Simulation summary

compound  system  theory  remark  reactive adsorption energy relative to the gas-phase molecule (negative = exothermic) [eV]
tBuCOOH adsorbed on amorphous SiO2 with 2.1 OSiMe3 and 2.1 OH per nm²  coverage 0.69 per nm², reacted: C6H13O2 (with CH3 from the surface, on Si)  rev-vdW-DF2//r2SCAN+rVV10  not checked against measurements; one small patch, and a learned potential made the glass; the surface is metastable, as it has a lower form; other products may be lower  -1.08
CF₃COOH on the bare p(2×2)-reconstructed Si(100) surface with buckled dimers  coverage 0.85 per nm², reacted: split into C2O2F3 (on Si) and H (on Si), 1 O-H bond opened  HSE06-D3//r2SCAN+rVV10  the same calculation in r2SCAN+rVV10 missed its lab check; other products may be lower  -2.64